DFT results

Calculations on tetragonal PbSnZnSe₃ (space group I4mm, #107) with WC yield a density of states N(E) averaged over approximately EF ± 0.2 eV of 0.118 states/eV per atom. With TM, we obtain for MgCuZn2O4 (space group I-42m) a density of states N(E) averaged over approximately EF ± 0.2 eV of 0.629 states/eV per atom, a spin polarization around the Fermi energy of -99.32 % and a largest local spin magnetic moment μ_spin of 0.581 μ_B. With DFT-PBEsol, we obtain for hexagonal Fe₂CoNi (space group P-6m2, #187) a density of states N(E) averaged over approximately EF ± 0.2 eV of 1.338 states/eV per atom, an average electron speed at the Fermi level of 2.271 10⁵ m/s, a spin polarization around the Fermi energy of -24.01 % and a largest local spin magnetic moment μ_spin of 2.236 μ_B. With DFT-r2SCAN, we obtain for orthorhombic TaNiB (space group Cmcm, #63) a density of states N(E) averaged over approximately EF ± 0.2 eV of 0.324 states/eV per atom. Calculations on PtCd8 (space group I4/mmm) with optPBE-vdW yield a density of states N(E) averaged over approximately EF ± 0.2 eV of 0.377 states/eV per atom. With DFT (LDA), we obtain for tetragonal CoAg₂Cu₂ (space group I4/mmm, #139) a density of states N(E) averaged over approximately EF ± 0.2 eV of 0.788 states/eV per atom, a spin polarization around the Fermi energy of -64.22 %, a Voigt–Reuss–Hill shear modulus of 49.02 GPa, a Hill Young's modulus EH of 134.3 GPa, a single-crystal elastic constant C11 of 250.6 GPa and a single-crystal elastic constant C12 of 114.1 GPa. Calculations on WC-type ZrTe (-1.5% strain applied along the [1-100] axis) with DFT-r2SCAN yield a density of states N(E) averaged over approximately EF ± 0.2 eV of 0.138 states/eV per atom, an elastic strain energy of 1.661 meV/atom and a tension-positive uniaxial stress of -1.498 GPa. Calculations on YZn4Ga2 (space group Cmmm) (at 5 GPa) with r2SCAN+SOC yield a density of states N(E) averaged over approximately EF ± 0.2 eV of 0.263 states/eV per atom. With DFT-r2SCAN, we obtain for L10 VRh (under uniaxial strain of +2% in the [100] direction, other dimensions fixed) a density of states N(E) averaged over approximately EF ± 0.2 eV of 1.078 states/eV per atom, an average electron speed at the Fermi level of 4.369 10⁵ m/s, an elastic strain energy of 6.947 meV/atom and a tension-positive uniaxial stress of 8.024 GPa. Calculations on tetragonal PtNi₂Ge (space group I-4m2, #119) with MS-PBEl yield a density of states N(E) averaged over approximately EF ± 0.2 eV of 0.751 states/eV per atom and an average electron speed at the Fermi level of 3.501 10⁵ m/s. Calculations on tetragonal Ti₂MnIn (space group P4/mmm, #123) (4 GPa) with DFT-PBEsol yield a density of states N(E) averaged over approximately EF ± 0.2 eV of 0.465 states/eV per atom and an average electron speed at the Fermi level of 2.533 10⁵ m/s. Calculations on Nb2MnIr2NiAl2 (space group P-4m2) with DFT-PBEsol yield a density of states N(E) averaged over approximately EF ± 0.2 eV of 0.579 states/eV per atom. With DFT-r2SCAN, we obtain for monoclinic Sc₃Cu₂Si₄ (space group C2/m, #12) a density of states N(E) averaged over approximately EF ± 0.2 eV of 0.281 states/eV per atom. With PBEsol+SOC, we obtain for Zr2FeN (space group P63/mmc) a density of states N(E) averaged over approximately EF ± 0.2 eV of 0.474 states/eV per atom, a largest local spin magnetic moment μ_spin of 1.189 μ_B and a maximum magnitude of the site-projected orbital moment of 0.022 μ_B. With DFT-r2SCAN, we obtain for FeV2S4 (space group C2/m) a density of states N(E) averaged over approximately EF ± 0.2 eV of 0.420 states/eV per atom, a spin polarization around the Fermi energy of -33.22 % and a largest local spin magnetic moment μ_spin of 3.093 μ_B. Calculations on hexagonal ZrNiSi (space group P6₃mc, #186) with DFT-r2SCAN yield a density of states N(E) averaged over approximately EF ± 0.2 eV of 0.242 states/eV per atom.